Calculated properties

Within WC, Cr3MoRu2 [R-3m] (remark: doubtful: it includes the strain energy of another functional's geometry) is found to have an alloy formation enthalpy from the Fd-3m parent compounds Cr2Ru and Mo2Ru of 27.22 meV/atom.